At the r2SCAN level, La3Th3PaO13 [R-3] shows a formation energy per atom of -3.99 eV per atom. According to r2SCAN, the (011) surface of LiNd2RuO6 [P21/c] (remark: 4f levels left out) has an E_vac − E_VBM of 4.36 eV. At the r²SCAN+U level, TlFeO4C [No. 18] shows a volume per atom of 12.7 Å3/atom. At the r²SCAN+rVV10 level, BeSn2N2 [P63/mmc] shows a crystal density of 5.06 g/cm^3, a signed distance to the hull of all other phases (positive above) of 341 meV per atom and an E_coh per atom of 4.17 eV per atom. According to PBEsol+DMFT at 600 K, Fe9O14 [P-1] (double counting: following, bands: pbesol, kelvin: 600) has a proportion of states on the magnetic ions at that gap's poorer edge of 7 %. At the r²SCAN+rVV10 level, In2SbSe5 [No. 13] shows a volume per atom of 27.1 Å3/atom. At the r2SCAN level, LuLa3O6 [No. 146] shows a volume per atom of 16.4 Å3/atom. At the r2SCAN level, AlMnSi2 [No. 36] shows a net magnetic moment μ of 0.00 Bohr magnetons per atom.